α-quartz silicon dioxide [P3$_2$21], As dopant on a Si site (AsSi), charge 0, spin 1/2, about C2 symmetry, nucleus: Si with 4 O at 1.60 to 1.62 Å, 4.55 Å from the atom with the most spin, mean of 2 alike | HSE06 (remark: this charge is never the stable one; the isotropic part lacks core polarization) | smallest-magnitude principal value of the ²⁹Si hyperfine tensor: 0.31 MHz | ²⁹Si principal hyperfine coupling constant (intermediate in magnitude): 0.89 MHz | largest-magnitude principal value of the ²⁹Si hyperfine tensor: 0.93 MHz
surface decomposition of MoOI$_3$* to MoI$_3$* + O* on the Si termination of tetragonal-phase MoSi$_2$(112) | harmonic transition-state theory on rev-vdW-DF2 (remark: this method missed its lab check on barriers; the saddle has no imaginary mode on a rigid slab; further bonds break past the saddle) | log10 of the forward rate constant in s⁻¹ at 200 °C: 11.4 | log10 of the forward rate constant in s⁻¹ at 300 °C: 11.6 | log10 of the forward rate constant in s⁻¹ at 400 °C: 11.7 | log10 of the reverse reaction rate per site in s⁻¹ at unit coverages and 300 °C: 4.5
O-vacancy defect near the interface of an amorphous ZrO$_2$ film on amorphous SiO$_2$, 0.3 Å into the amorphous ZrO2 from interface 1, total charge +1, reaction: H in the O vacancy → the vacancy + H on a nearby anion | HISS (remark: one path at one site in one model; may include a change elsewhere in the stack; not checked against measurements) | forward reaction barrier: 2.26 eV | reverse reaction barrier: 0.18 eV | reaction energy (negative = exothermic): 2.07 eV
aqueous cleavage of the Si-O bond of Si(OH)2-O in the ring Si(OH)2O(Si(OH)2O)2 (a cluster model of strained SiO2) by acid hydrolysis with H3O⁺, 3 additional explicit H₂O, etchant at 1 mol L⁻¹, alternative pathway (associative) rather than the lowest found | PBE0-D3(BJ)/SMD//B3LYP-D4 (remark: this method missed its lab check; probably too high, as the hydronium must stay beside the bond) | Gibbs energy of activation at 25 °C taken as the largest increase from the reactants or any preceding minimum: 93.3 kJ mol⁻¹
amorphous 1:3:2 indium-gallium-zinc oxide, Ga atom (neighbours O at 1.82, 1.84, 1.84 and 1.86 Å; nearest metal Zn at 2.99 Å; 4.45 Å from the defect) at an O vacancy (charge +1; the missing O was bonded to 2 Ga and 2 Zn; nearest metals Zn at 1.4 Å, Ga at 1.8 Å, Zn at 2.3 Å, Ga at 2.3 Å and Ga at 3.4 Å) | r2SCAN (remark: not checked against measurements; a learned potential made the glass; this method's Ga and In couplings were 30 to 70% too small in two measured radicals; the isotropic part lacks core polarization; this form is never the stable one in HSE06) | Fermi contact term of the ⁶⁹Ga nucleus: 54.3 MHz | smallest-magnitude principal value of the ⁶⁹Ga hyperfine tensor: 52.0 MHz | ⁶⁹Ga HFC tensor principal value of intermediate magnitude: 52.3 MHz | largest-magnitude principal value of the ⁶⁹Ga hyperfine tensor: 58.5 MHz
perovskite-phase SrTiO$_3$ with Ca occupying 6 of the Sr sites in 8 formula units, one quasi-random supercell, stress: none, space group: P42mc, pseudocubic axes: a ≤ b ≤ c | PBEsol on r2SCAN+rVV10 geometries (remark: not checked against measurements) | mean Born effective charge Z*$_{aa}$ of Ca: 2.50 e | mean Ca BEC along b: 2.50 e | average dynamical effective charge of calcium in the c direction: 2.56 e | mean Born effective charge Z*$_{aa}$ of Sr: 2.45 e | mean Sr BEC along b: 2.45 e | average dynamical effective charge of strontium in the c direction: 2.60 e
a-InGaZnO$_4$ model prepared by cooling at 3 K/ps, O atom (bonded to 2 In and 1 Ga; to 2 In, 1 Ga and 1 Zn without the defect; 3.00 Å from the defect) at interstitial H (charge -1; as a hydroxyl; nearest metals Ga at 2.6 Å, Ga at 2.6 Å, Zn at 3.1 Å, Zn at 3.1 Å and Zn at 3.2 Å) | r2SCAN (remark: such values missed their lab check; a learned potential made the glass; metals trap two of the electrons, and in HSE06 such forms are almost never as stable as charge +1; includes a lasting rearrangement of the glass) | ¹⁷O quadrupole coupling C_Q (eQV_zz/h): 5.43 MHz | EFG asymmetry parameter η: 0.44
Ti(CH2)Cl3 adsorbed on N/Ti-terminated TiN(100) | rev-vdW-DF2 (remark: this method missed its lab check) | formation energy referenced to solid Ti and gas-phase CH$_4$, HCl and H$_2$: -5.58 eV
dissociation of adsorbed HCOO into adsorbed CO$_2$ and H on Rh(111) | optB88-vdW//rev-vdW-DF2 (remark: the same calculation in rev-vdW-DF2 missed its lab check) | transition-state energy relative to the adsorbed reactant: 1.00 eV
gaseous NiS, name: nickel monosulfide | B2GP-PLYP-D3(BJ)//ωB97X-D3(BJ) (remark: not checked against measurements; the double hybrid and the other functionals disagree; spin-contaminated; an electronic state is unsure; not a one-electron transition, so may not be a spectrum's first strong band) | vertical electron affinity (VEA): 0.99 eV
beta-Si$_3$N$_4$(0001) initially bearing 6.0 × 10¹⁴ F/cm² and 6.0 × 10¹⁴ NH/cm², with one N replaced by 3 F at each of 0.7 × 10¹⁴ sites/cm², 1.50 nm² supercell | RPBE//r2SCAN+rVV10 (remark: a rebuilt layer, which a real surface needn't reach) | change in the vacuum level from the unmodified surface, with potentials aligned deep in the slab: 0.21 eV
amorphous In-Ga oxide (In:Ga = 3:1), In atom (bonded to 6 O; to 5 O without the defect; 3.90 Å from the defect) at an O vacancy (charge 0; the missing O was bonded to 3 In; nearest metals In at 1.7 Å, In at 2.0 Å, In at 2.1 Å, In at 3.7 Å and In at 3.7 Å) | HSE06 on r2SCAN geometries (remark: such values missed their lab check, which had only other elements; a learned potential made the glass; the structure isn't a minimum in HSE06; it may ionize in a larger cell) | C_Q(¹¹⁵In): -446 MHz
GeCl + Br⁺ + 2e⁻ channel in the electron ionization of gas-phase GeClBr | B2GP-PLYP-D3(BJ)//ωB97X-D3(BJ) (remark: not checked against measurements) | E$_{th}$ (thermochemical, 0 K): 15.14 eV
aqueous equilibrium [Ge(OH)5]⁻ + C6H6O2 ⇌ [Ge(C6H4O2)(OH)3]⁻ + 2 H2O, ligand, in any protonation state: catecholate | PBE0-D3(BJ)/SMD//B3LYP-D4 with 12 explicit outer waters (remark: not checked against measurements, and ωB97M-V/SMD's mean absolute error on binding constants is 1.8 log units) | decadic logarithm of K$_{eq}$ at 25 °C: 7.6
hydrolysis of the Si-Si bond in Si(OH)F$_2$-SiH$_3$ (a cluster model of silicon) in aqueous solution, 3 additional explicit water molecules, pure water, associative mechanism | DLPNO-CCSD(T)/CBS//B3LYP-D4 plus ωB97M-V/SMD solvation (remark: this method missed its lab check) | Gibbs energy of activation at 25 °C taken as the largest increase from the reactants or any preceding minimum: 107.8 kJ mol⁻¹ | log10 k (Eyring, per bond, k in s⁻¹, 25 °C, pure water): -6.1
O vacancy near the amorphous-Al$_2$O$_3$/bixbyite-In$_2$O$_3$(001) interface, 2.4 Å into the bixbyite In2O3 from interface 1, total charge +2, reaction: H in the O vacancy + H on a nearby anion → the vacancy + H2 | HISS (remark: one path at one site in one model; not checked against measurements) | reverse reaction barrier: 0.24 eV